| Compound | Space group | Theory | Remark | Result |
|---|---|---|---|---|
| monoclinic TiTaSi4 | P21/m | PBE | - | lattice constant a 7.130 angstrom; b lattice parameter 3.597 angstrom; unit cell dimension c 7.131 angstrom; volumetric mass density 6.398 g/cm3; ⟨dNN⟩ 2.520 angstrom; conventional unit-cell parameter β 104.4 deg |
| rhombohedral ordered MnSe0.5Te0.5 | R3m | PBEsol | not the ground state | lattice constant a 4.223 angstrom; unit cell dimension c 20.99 angstrom; volumetric mass density 4.862 g/cm3; ⟨dNN⟩ 2.547 angstrom; separation of the closest pair of atoms 2.491 angstrom |